First-principles data

a-InGaZnO4 cooled at a rate of 270 × 10¹² K/s, Ga atom (bonded to 4 O; 3.51 Å from the defect) at an O vacancy (charge +2; the missing O was bonded to 2 In and 2 Zn; nearest metals In at 2.2 Å, In at 2.4 Å, Zn at 2.7 Å, Zn at 2.9 Å and Zn at 3.1 Å); HSE06 on r²SCAN geometries (remark: such values missed their lab check; a learned potential made the glass; the sign means little, as η is near 1); gallium-71 quadrupolar coupling C_Q 13.0 MHz